DFT results

crystal  space group  system  method  remark  result
Ca3Al3SbSi2O14  #150  F_i  r2SCAN, against HSE06's band edges  -  EA − EV 2.56 eV; depth of the defect's deepest level from the nearer band edge 2.56 eV
Ba3GeO4  Pmn21  (100) surface  r²SCAN  -  specific surface energy 0.29 J/m2
(20-21) LiBaAs surface  #187  -  r2SCAN+rVV10  may be polar  specific surface energy 0.75 J/m2
Ba2SiTe4  #11  -  r²SCAN  -  E_f -1.29 eV atom⁻¹